formula & symmetry & case & method & remark & result \\
\hline
free-OH-terminated a-SiO$_{2}$, reconstructed, then dosed with HCl at 0.7 nm⁻² & - & recoil ejection of Cl from the surface, kick along the outward normal to the Cl atom, which has 1 Cl-Si bond to the surface and lies 0.33 Å below the highest atom, 1.45 nm² cell at 0 K, one trajectory after a recoil of 6.906 eV & r2SCAN molecular dynamics & a learned potential made the glass & maximum attractive force on the departing Cl atom 2.97 eV/Å; height gained by the chlorine atom at the force maximum 1.01 Å; off-normal flight angle at the point of Cl escape 38 degrees; E$_{kin}$,∥(Cl) on clearing the surface 0.43 eV; slab KE as Cl clears the surface 0.39 eV; largest slab-atom displacement at the moment the ejected Cl comes clear 0.46 Å \\
In-Zn-O in the amorphous phase (In:Zn at. ratio 5:1) & - & In atom (neighbours O at 2.02, 2.07, 2.09 and 2.13 Å; nearest metal In at 3.20 Å; 3.0 Å from the defect) at interstitial H (charge +1; as a hydroxyl; nearest metals Zn at 2.4 Å, In at 2.7 Å, In at 2.8 Å, In at 3.0 Å and In at 3.5 Å) & HSE06 ΔSCF on r2SCAN geometries & not checked against measurements; a learned potential made the glass; without the cell's charged background, about 0.2 eV higher per unit of positive charge & indium 3d core-level binding energy minus its mean value in the film without defects 0.45 eV \\
gaseous dmbd & - & name: 2,3-dimethyl-1,3-butadiene & G0W0@ωB97X-D3(BJ)//ωB97X-D3(BJ) & - & binding energy of occupied level 1, counted from the highest, with levels of like energy grouped 8.9 eV; binding energy of occupied level 2, counted from the highest, with levels of like energy grouped 10.7 eV; binding energy of occupied level 3, counted from the highest, with levels of like energy grouped 11.9 eV; binding energy of occupied level 4, counted from the highest, with levels of like energy grouped 12.8 eV; binding energy of occupied level 5, counted from the highest, with levels of like energy grouped 13.5 eV; binding energy of occupied level 6, counted from the highest, with levels of like energy grouped 13.7 eV \\
h-boron nitride & P6$_{3}$/mmc, hexagonal & carbon dopant on a nitrogen site neighboring a nitrogen vacancy defect ($\mathrm{C_{N}}$–$\mathrm{v_{N}}$), at the measured lattice, charge +1, spin 1/2, about Cs symmetry, nucleus: N with 3 B at 1.44 to 1.45 Å, 2.58 Å from the atom with the most spin & HSE06 & - & smallest-magnitude principal value of the ¹⁴N hyperfine tensor -0.34 MHz; nitrogen-14 hyperfine interaction tensor eigenvalue with the middle absolute value -0.86 MHz; ¹⁴N hyperfine A-tensor eigenvalue with the largest absolute value 3.34 MHz; core polarisation term of the ¹⁴N isotropic HFCC -1.36 MHz \\
Bi diffusion along the Σ5 (210)[001] symmetric tilt grain boundary in fcc Ir & - & - & PBEsol & the same calculation in r2SCAN missed its lab check & energy of Bi in the substitutional position above its ground-state configuration there 0.40 eV; energy of the Bi_Ir–V_Ir pair relative to the most stable Bi state there 0.00 eV; relative stability of the Bi interstitial/interstitialcy (energy above the lowest-energy Bi state there) 2.23 eV \\
monoclinic Hf$_{0.5}$Zr$_{0.5}$O$_{2}$, space group P21/c, with Y on 3.12% and P on 3.12% of cation sites & - & stress-free, one quasi-random Hf15Zr15YPO64 cell & HSE06 on r2SCAN+rVV10 geometries & not checked against measurements & total energy relative to the ferroelectric orthorhombic phase (Pca21) -52.4 meV per formula unit \\
gaseous BCl(OH) & - & name: chloro(hydroxo)boron & binary-encounter-Bethe (BEB) theory on G0W0 levels//ωB97X-D3(BJ) & not checked against measurements & electron-impact total ionization cross section (TICS) at 10 eV 0.101 Å²; electron-impact total ionization cross section (TICS) at 12 eV 0.282 Å²; electron-impact total ionization cross section (TICS) at 15 eV 0.937 Å²; electron-impact total ionization cross section (TICS) at 20 eV 2.48 Å²; electron-impact total ionization cross section (TICS) at 30 eV 4.73 Å²; electron-impact total ionization cross section (TICS) at 50 eV 6.64 Å² \\
GaN(0001) at θ(F) = 0.75 ML with respect to top-layer Ga & - & reaction Ga(OCH3)2* + F* + CH3OH(g) → Ga(OCH3)3* + HF(g) at a top Ga atom (originally bonded to 3 N and 3 F), 1.40 nm² cell & r2SCAN+rVV10 & not checked against measurements; a state may be metastable; the polar slab has an unscreened field & ligand uptake energy (negative = exothermic) 0.00 eV \\
zinc blende gallium monophosphide & F-43m, No. 216 & Ga-site Tc, in its lowest form at each charge & HSE06 & it may have changed its form; not checked against measurements & defect level E(0/-1) − E$_{v}$ in the most stable orientation, uniaxially stressed along [110] to +1% strain 1.678 eV \\
monoclinic zirconium(IV) oxide & - & hafnium dopant on a zirconium site neighboring an oxygen vacancy defect ($\mathrm{Hf_{Zr}}$–$\mathrm{v_{O}}$), charge 0, on the O site with 4 Zr at 2.15 to 2.27 Å, atom: Hf with 6 O at 2.02 to 2.24 Å, part of the defect & r2SCAN & the vacancy's electrons may be shared out unevenly & QTAIM atomic charge of Hf in the ground state 2.50 e \\
bare NiSi(010), in the setting Pnma, whose b is the shortest axis & - & O atom (bonded to C; O-C 1.16 Å; one of 3 alike) of intact adsorbed Ni(CO)4, coverage 0.89 per nm² & r2SCAN on r2SCAN+rVV10 geometries & the thin slab distorts; the surface is metastable, as it has a lower form; partly dissociated, with a bond stretched by over 18%; at best metastable, as a reacted form is lower & Q$_{Bader}$ of O (ground state) -1.14 e; final-state partial charge on O from Bader analysis, including the charge of the core hole -0.75 e; gain in QTAIM electron population of the adsorbate due to the core hole (exaggerates the charge transfer) 0.96; spread of initial-state O 1s binding-energy shifts over like sites (maximum minus minimum) 0.37 eV \\
clean monoclinic HfO$_{2}$($\bar{1}$11) surface & - & C atom (in C4H9O; bonded to O and 3 C) of reacted tBuOH (split into C4H9O (on Hf) and H (on O)), coverage 0.76 per nm² & PBEsol ΔSCF on r2SCAN+rVV10 geometries & not checked against measurements; other products may be lower & core-level C 1s binding-energy shift (relative to C bonded to O and 3 C in gaseous tBuOH) -0.74 eV \\